r2SCAN+rVV10 run on palladium tin iodide PdSnI4 [C2/c, monoclinic] finished: occupied I 5p band centre relative to the VBM = -2.18 eV
r2SCAN+rVV10 run on GaICl [C2/m, monoclinic] finished: occupied Cl 3p band centre relative to the VBM = -2.30 eV
r2SCAN+rVV10 run on Rb2Ce2MgS6 [C2/m] finished: occupied S 3p band centre relative to the VBM = -1.02 eV
r2SCAN+rVV10 run on K2ZrI4Cl2 [C2/m] finished: occupied Cl 3p band centre relative to the VBM = -2.78 eV
r2SCAN+rVV10 run on silver bismuth sulfide AgBi5S8 [F-43m, cubic] finished: occupied S 3p band centre relative to the VBM = -2.29 eV
r2SCAN+rVV10 run on cesium mercury niobium bromide Cs2HgNbBr6 [R-3m, rhombohedral] finished: occupied Br 4p band centre relative to the VBM = -3.21 eV
r2SCAN meta-GGA run on sodium cadmium protactinium sulfide Na3Cd2PaS6 [C2/m, monoclinic] finished: occupied S 3p band centre relative to the VBM = -1.66 eV
r2SCAN+rVV10 run on cesium bismuth magnesium telluride CsBiMgTe3 [P21/m, monoclinic] finished: occupied Te 5s band centre relative to the VBM = -10.03 eV, Te 5p PDOS per atom integrated over occupied states = 4.9, occupied Te 5p band centre relative to the VBM = -1.46 eV
r2SCAN+rVV10 run on sodium thallium silver chloride Na2TlAg3Cl6 [C2/m, monoclinic] finished: occupied Cl 3p band centre relative to the VBM = -3.25 eV
r2SCAN+rVV10 run on lithium barium holmium telluride LiBaHoTe3 [Cmcm, orthorhombic] finished: occupied Te 5p band centre relative to the VBM = -1.86 eV
r2SCAN+rVV10 run on In(SH)Se [Cmc21, orthorhombic] finished: occupied Se 4p band centre relative to the VBM = -1.99 eV, S 3p PDOS per atom integrated over occupied states = 4.5, occupied S 3p band centre relative to the VBM = -3.15 eV
r2SCAN+rVV10 run on sodium scandium protactinium telluride Na4ScPa3Te8 [R-3m, rhombohedral] finished: occupied Te 5s band centre relative to the VBM = -11.62 eV, Te 5p PDOS per atom integrated over occupied states = 4.6, occupied Te 5p band centre relative to the VBM = -3.25 eV
r2SCAN+rVV10 run on cesium yttrium vanadium sulfide CsYVS4 [P21/m, monoclinic] finished: occupied S 3p band centre relative to the VBM = -3.25 eV
r2SCAN+rVV10 run on cesium gadolinium cadmium selenide CsGdCdSe3 [Cmcm, orthorhombic] finished: occupied Cd 4d band centre relative to the VBM = -8.01 eV, Se 4p PDOS per atom integrated over occupied states = 4.9, occupied Se 4p band centre relative to the VBM = -1.55 eV
r2SCAN meta-GGA run on AgAsS2 [P21, monoclinic] finished: occupied S 3p band centre relative to the VBM = -3.10 eV
r2SCAN+rVV10 run on potassium lanthanum mercury chloride KLaHg2Cl8 [P-1, triclinic] finished: occupied Hg 5d band centre relative to the VBM = -5.24 eV, Cl 3p PDOS per atom integrated over occupied states = 5.5, occupied Cl 3p band centre relative to the VBM = -1.36 eV
r2SCAN+U run on rubidium sodium uranium bromide Rb2NaUBr6 [P21/c, monoclinic] finished: occupied Br 4p band centre relative to the VBM = -3.28 eV
r2SCAN+rVV10 run on ordered Rb1.5Na0.5PuSe3 [C2/m, monoclinic] finished: occupied Se 4p band centre relative to the VBM = -1.40 eV
r2SCAN+rVV10 run on CeBrCl3 [C2/m, monoclinic] finished: occupied Cl 3p band centre relative to the VBM = -2.07 eV
r2SCAN+U+rVV10 run on thallium manganese bromide Tl2MnBr5 [Cm, monoclinic] finished: occupied Br 4p band centre relative to the VBM = -1.95 eV
r2SCAN meta-GGA run on CoGa2S4 [I-4] finished: occupied S 3p band centre relative to the VBM = -2.77 eV
r2SCAN meta-GGA run on KAgB2Cl8 [R-3, rhombohedral] finished: occupied Cl 3p band centre relative to the VBM = -2.42 eV
r2SCAN+rVV10 run on bismuth aluminum telluride BiAl2Te4 [I4/m, tetragonal] finished: occupied Te 5s band centre relative to the VBM = -10.55 eV, Te 5p PDOS per atom integrated over occupied states = 4.4, occupied Te 5p band centre relative to the VBM = -2.11 eV
r2SCAN+rVV10 run on cesium gadolinium zinc selenide CsGdZnSe3 [Cmcm, orthorhombic] finished: occupied Zn 3d band centre relative to the VBM = -6.36 eV, Se 4p PDOS per atom integrated over occupied states = 4.9, occupied Se 4p band centre relative to the VBM = -1.68 eV
r2SCAN+rVV10 run on LaAgTe2 [P2/m] finished: occupied Te 5s band centre relative to the VBM = -10.53 eV, Te 5p PDOS per atom integrated over occupied states = 4.6, occupied Te 5p band centre relative to the VBM = -1.97 eV
r2SCAN+rVV10 run on K3LiPa3Se8 [R-3m] finished: occupied Se 4p band centre relative to the VBM = -2.98 eV
r2SCAN+rVV10 run on rubidium cerium indium selenide Rb3Ce2InSe6 [C2/m, monoclinic] finished: occupied In 5s band centre relative to the VBM = -6.37 eV, In 5p PDOS per atom integrated over occupied states = 1.5, Se 4p PDOS per atom integrated over occupied states = 4.8, occupied Se 4p band centre relative to the VBM = -2.66 eV
r2SCAN+rVV10 run on scandium indium telluride ScInTe3 [Cmc21, orthorhombic] finished: occupied Te 5s band centre relative to the VBM = -10.86 eV, Te 5p PDOS per atom integrated over occupied states = 4.5, occupied Te 5p band centre relative to the VBM = -2.29 eV
r2SCAN+rVV10 run on RbBaPS4 [Pnma, orthorhombic] finished: occupied S 3p band centre relative to the VBM = -2.09 eV
r2SCAN+rVV10 run on potassium cerium sulfide K2CeS3 [C2/m, monoclinic] finished: occupied S 3p band centre relative to the VBM = -0.89 eV
r2SCAN meta-GGA run on BeCdSi2As4 [I-4] finished: occupied As 4p band centre relative to the VBM = -2.99 eV
r2SCAN+rVV10 run on MgCdGeCl6 [P42nm, tetragonal] finished: occupied Cl 3p band centre relative to the VBM = -2.46 eV